Simulation summary

compound & symmetry & case & method & remark & solution energy (without zero-point energy) [eV] & solution energy (with zero-point energy from r2SCAN) [eV] \\
\hline
TiAl & P4/mmm & N interstitial, lowest-energy site, N coordinated by 2 Al and 4 Ti, relative to gas-phase N$_2$ & r²SCAN+rVV10 on rescaled r²SCAN geometries & not checked against measurements; run without spin, though r2SCAN would give the crystal moments & -2.43 & -2.41 \\